Formula & Symmetry & Theory & ΔE$_g$(ZPR) at fixed lattice constants with r²SCAN phonons [meV] & ΔE$_g$(300 K) at fixed lattice parameters with r2SCAN phonons [meV] \\
\hline
GaSi$_3$C$_3$N & No. 160 & r2SCAN's harmonic phonons & -229 & -262 \\
SrHf(BO$_3$)$_2$ & No. 148 & r2SCAN's harmonic phonons & -689 & -877 \\
AgZn$_6$AlTe$_2$S$_6$ & No. 8 & r2SCAN's harmonic phonons & -89 & -168 \\